Computed values

With r2SCAN meta-GGA, we obtain for AgCO3 (C2/c) (at 300 K) a median lifetime (heat carriers along the best direction) of 5.1 ps.
With HSE06+SOC, we obtain for the SiGe (Ge fraction 0.65625)/SiSn (Sn fraction 0.09375) heterojunction, coherently strained to (001)-oriented Ge (remark: the electron barrier from the first layer into the second missed its lab check) a hole barrier from the first layer into the second of 0.284 eV and a computed second layer's gap of 0.662 eV.
With r2SCAN+rVV10, we obtain for MnPt(001) deposited on TiO(20-1) a work of separation of 3.62 J/m², a shortest distance across of 2.38 Å and a contact potential of 2.43 eV.
Calculations on Na3Gd(CO3)3 (Ama2) (at 300 K) with r2SCAN meta-GGA yield a frequency below which heat is carried (90%) of 141 cm-1.